[PBE+D2] Zn₆S₄TeSe in R3 (remark: doubtful: it includes the strain energy of another functional's geometry): mixing energy relative to Zn₃S₂Se and Zn₃S₂Te in the R3 structure = 1.409 meV atom⁻¹